Simulation summary

a shorted capacitor of wurtzite AlN (0001) between MoSi2(110) electrodes, 8 cation planes thick, tetragonal MoSi2 strained to fit the film, abrupt single-domain model, polarized from bottom to top, with one N moved from the film's outermost layer into the electrode at the bottom interface, one per 75 Å², neutral cell
functional: r²SCAN+rVV10
remark: not checked against measurements; an electrode reconstructed
distance from the vacancy to the nearest Si atom after relaxation: 1.57 Å
distance from the vacancy to the nearest N atom after relaxation: 2.85 Å
distance from the vacancy to the nearest Al atom after relaxation: 1.82 Å
distance from the moved N to the nearest Si (after relaxation): 1.74 Å
distance from the moved N to the nearest N (after relaxation): 2.97 Å
distance from the moved N to the nearest Mo (after relaxation): 2.35 Å